Simulation summary

Crystal; Symmetry; Method; Remark; E_mix (ref. Ba3SrTaNbO9 and Ca3SrTaNbO9, both P3m1) [meV atom⁻¹]
BaCa2SrTaNbO9; P3m1, No. 156; N12; doubtful: it includes the strain energy of another functional's geometry; 0.717